{"formula": "KBiTe₂", "sg": "#166", "case": "-0.8% biaxial strain in the (0001) plane", "xc": "SevenNet-l3i5 (machine-learned potential)", "elastic strain energy [meV/atom]": 0.662, "mean in-plane stress σ_∥ (positive = tensile) [GPa]": -0.350}
{"formula": "Cu6Hg3As4S12", "sg": "R3", "case": "+3% uniaxial strain along [0001]", "xc": "MACE-MPA-0+D3(BJ) (machine-learned potential)", "elastic strain energy [meV/atom]": 3.999, "σ_uniaxial (tensile > 0) [GPa]": 2.143}